formula & space group & system & functional & computed energy band gap [eV] & experimental value \\
\hline
rock-salt scandium nitride & Fm-3m & +4.5% uniaxial strain along [111] & HSEsol & 0.7 & unstrained ScN (Fm-3m): band gap = 0.9 eV \\
nickel monoboride & C2/m & - & PBEsol+DMFT & 0.0 & NiB (Cmcm): band gap = 0 eV (metallic, no gap) \\
Sn2Ge2STe2Se & Pm & - & PBE0 & 1.2 & - \\
SnHf2Sb3 & P-4m2 & +2.25% biaxial strain in the (100) plane, other dimensions held & HISS & 0.0 & - \\
BaSrLa4Mg2O10 & I422 & - & HSE06 hybrid DFT & 5.1 & - \\
Cd2Pb3SeTe4 & R-3m & - & PBEsol0 & 0.9 & - \\
Mg5SSeTe3 & R3m & -0.8% uniaxial strain along [0001] & GW (G0W0@PBEsol) & 2.9 & - \\
AlMn3Cr2 & P4/mmm & +3% biaxial strain in the (001) plane, other dimensions held & HSEsol & 0.0 & - \\
ZnBaOPo & P6_3mc & - & DD-r2SCANH & 2.2 & - \\
ZrAl2O5 & Cmcm & +1% biaxial strain in the (001) plane, other dimensions held & r2SCAN meta-GGA & 5.3 & - \\
NaK2OI & P4/mmm & - & BLYP & 1.3 & - \\
SnNi3N & Pm-3m & - & HSE06 hybrid DFT & 0.0 & - \\